Formula	Space group	Functional	Result
NaLiZnH4	Cmcm, #63	r2SCAN with spin–orbit coupling	valence-band spin-splitting energy 0.00 meV; coefficient α of the SOC-induced valence-band spin splitting 0.00 eV Å; conduction band spin-splitting energy 0.00 meV; spin-splitting coefficient α for conduction electrons 0.00 eV Å
NHS2O4F2	P2_1, #4	r2SCAN with spin–orbit coupling	valence-band spin-splitting energy 0.00 meV; conduction band spin-splitting energy 0.00 meV